Computed values

[HSE06-D3(BJ)//r2SCAN+rVV10] NH2/NH-terminated amorphous Si3N4 (4.3 NH2/nm², 4.3 NH/nm²), Mo(CO)6 adsorbed on a full inhibitor layer of butanoic acid (bound by nPrCOOH + NH2* → C4H7O2* + NH3; 4.3 per nm²), 1.16 nm² supercell (remark: not checked against measurements; one patch of a glass that a learned potential made; the slab has a lower form): molecular adsorption energy (negative if bound) = -0.53 eV
[DFT (LDA)] t-HfO2:La (P42/nmc) with 6.25% La on the cation sublattice and 1.56% charge-compensating V_O on the O sublattice, -3% biaxial strain relative to the polar phase's (001) plane, lowest-energy orientation for this phase, one Hf30La2O63 SQS cell (remark: the same calculation in r2SCAN+rVV10 missed its lab check; the tetragonal cell is distorted, and is tetragonal only on average): mean static permittivity (at fixed strain) = 33.3, static permittivity normal to the film (at fixed strain, with its fourfold axis in the film's plane) = 40.1, lowest principal static permittivity (at fixed strain) = 23.8, middle principal static permittivity (at fixed strain) = 30.8, highest principal static permittivity (at fixed strain) = 45.4
[DD-PBE0 on HSE06 geometries] sinoite (Si2N2O), Cu_{Si} center, charge 0, spin 3/2, about C1 symmetry, nucleus: Cu with 1 O at 1.81 Å and 3 N at 1.87 to 1.89 Å, part of the defect and with the most spin (remark: transition-metal guests' couplings missed their lab check; much of the isotropic part may be the PAW potential's error; the orbital term is left out, and may be large): isotropic ⁶³Cu hyperfine coupling a = -157 MHz
[r2SCAN-D4//PBE0-D3(BJ)] gas-phase reaction [Bi(OtBu)3]2 → 2 Bi(OtBu)3 (remark: not checked against measurements): dissociation enthalpy at 298 K = 59.5 kJ/mol
[r2SCAN ΔSCF on r2SCAN+rVV10 geometries] hydroxylated (-111) face of monoclinic-phase HfO2 bearing 2.3 terminal and 2.3 bridging OH groups per square nanometer, surface Hf atom (bonded to 6 O, and to Cl of the adsorbate; 1.6 Å below the adsorbate-free surface's top heavy atom; one of 2 alike) beside the adsorbed product of the step O-H* + SiCl4 → O-SiCl3* + HCl, at a coverage of 0.76/nm² (remark: its lab check passed, but had no case like this; its calibration, in a metal, may not carry over; the product may have lower forms; less sure for a transition metal in a compound): core-level Hf 4f7/2 binding energy (from the vacuum level of the adsorbate-free surface, calibrated to one measured line) = 21.57 eV
[DFT-r2SCAN] cubic CoSi2 in Fm-3m, fluorite-type structure, under a constant hydrostatic pressure of 4 GPa, in shear on (001) along [110], other stresses relaxed, stress and strain counted from the hydrostatic state (remark: past the first instability in r2SCAN): volume change (at 14% shear strain) = 0.4 %
[CCSD(T)//ωB97X-D3(BJ)] gas-phase dissociative electron attachment e⁻ + TeH(NMe2) → Te(NMe2)⁻ + H (remark: not checked against measurements): thermochemical threshold energy at 0 K = 0.88 eV
[PBE0-D3(BJ)//ωB97X-D3(BJ)] the gas-phase dissociation CoCl(CO)3 → CoCl(CO)2 + CO (remark: not checked against measurements; a ground state's spin is unsure): bond dissociation energy at 0 K = 0.98 eV
[HSE06 (relaxed in HSE06)] substitutional F on the O site in amorphous In-Zn-O (In:Zn = 2:1), at an O site with original In–O bond lengths of 2.05, 2.11 and 2.13 Å (remark: a learned potential made the glass; not checked against measurements; one site in one model): transition level below conduction band (+1/-1) = -0.50 eV
[r2SCAN+rVV10 with HSE06 band edges] CdI2-type HfS2, F_{i} center (remark: a lower state may be missing): highest stable charge = 1 e, lowest stable charge = -1 e
[DD-PBE0 on HSE06 geometries] rutile (TiO2), V_{Ti} center, charge -3, spin 1/2, about C1 symmetry, nucleus: O with 3 Ti at 1.93 to 2.01 Å, 2.66 Å from the atom with the most spin (remark: this charge is never the stable one; the sign means little, as η is near 1): quadrupole coupling eQVzz/h of ¹⁷O = 1.33 MHz
[transition-state theory on optB88-vdW//r2SCAN+rVV10] native oxide of molybdenum, modeled as amorphous MoO3 with 4.1 OH per nm², reaction Hacac → acac* + H* (by O-H scission; Hacac = acetylacetone (enol)), 1.46 nm² supercell, gas pressure 10 Pa (remark: r2SCAN+rVV10 missed its lab check on sticking probabilities; a structure isn't fully relaxed; one patch of a glass that a learned potential made; with estimated vibrations): log10 of the rate constant of the reaction from the adsorbed state in s⁻¹ (250 °C) = 9.2
[r2SCAN + defect scattering theory] hexagonal NbSi2 in P6222, off-center substitutional Cl at the Nb site (remark: not checked against measurements): residual resistivity in the dilute limit (averaged over directions) = 70.6 μΩ cm per at.%, residual resistivity in the dilute limit (along a) = 87.4 μΩ cm per at.%, residual resistivity in the dilute limit (along c) = 36.9 μΩ cm per at.%
[ωB97X-D3(BJ)] gaseous PFBr, name: bromofluorophosphorus: P-F distance = 1.594 Å, P-Br distance = 2.188 Å, Br-P-F angle = 100 degrees
[ωB97M-V without VV10//ωB97X-D3(BJ)] gaseous Ge(O)H2, name: dihydridooxogermanium: dipole moment = 4.15 D
[DFT (LDA)] 6-layer stack of BN in Ab Bc Ca Ab Bc Ca stacking, site order: bottom to top, uppercase = anion (remark: not checked against measurements; the LDA lacks long-range dispersion): interlayer binding energy (per interface) = 10.26 meV/Å²
[HSE06 (relaxed in HSE06)] interstitial H in amorphous In-Ga oxide (In:Ga = 1:2), mean over sites (remark: a learned potential made the glass; not checked against measurements): lowest single-hop barrier (charge +1, the proton moves to another O) = 0.76 eV
[HSE06-D3//r2SCAN+rVV10] SiHMe3 adsorbed on a free monolayer of MoS2, with one top S in 16 missing, 0.72 intact molecules per nm² (remark: not checked against measurements): adsorption energy (negative if bound) = -0.62 eV
[ωB97X-D3(BJ)] gaseous SeCl(NEtMe)⁻, doublet, in loosely held pieces, anion of: chloro(ethylmethylamido)selenium: Se-Cl distance = 5.838 Å, Se-N distance = 1.777 Å
[DFT-r2SCAN] stack of monoclinic HfO2(010) between Mo(110) electrodes with 5.6 more O per nm², at interface 2 (remark: one small model of the interface): areal density of Mo-O bonds from electrode to oxide = 29.0 per nm², mean length of Mo-O bonds from electrode to oxide = 2.20 Å
[DFT-r2SCAN] Heusler LuNi2Sn in Fm-3m, r2SCAN structure: product ρλ of resistivity and mean free path (constant mean free path) = 13.0 ×10⁻¹⁶ Ω m²
[ωB97M-V/SMD//B3LYP-D4] the aqueous cleavage of the Si-Si bond of Si(SiH3)2(OH)-SiH3 (a cluster model of silicon) by F⁻, 6 further explicit waters, etchant at 1 mol/L, associative path (remark: this method missed its lab check; no saddle was found, so a constrained structure stands in for it): Gibbs energy of the second transition state relative to the separated reactants (Si-Si breaks, 25 °C) = 59.7 kJ/mol
[ωB97X-D3(BJ)] gaseous W(CO)5(NH3)⁻, doublet, anion of: amminepentacarbonyltungsten: Hirshfeld charge on the W atom = -0.02 e, least positive Hirshfeld charge on one carbonyl ligand = -0.22 e, most positive Hirshfeld charge on one carbonyl ligand = -0.21 e, Hirshfeld charge on the ammine ligand = 0.08 e, Hirshfeld spin population on the W atom = 0.07, lowest Hirshfeld spin population on one carbonyl ligand = -0.05
[HSE06 (relaxed in HSE06)] interstitial H2 molecule in 3:2:1 amorphous In-Ga-Zn oxide (ratio In:Ga:Zn), mean across sites adjacent to voids (remark: a learned potential made the glass; not checked against measurements): lowest single-hop barrier (charge 0, from H2 to one H on metal and a hydroxyl) = 0.55 eV, lowest single-hop barrier (charge 0, H2 moves to another place) = 1.06 eV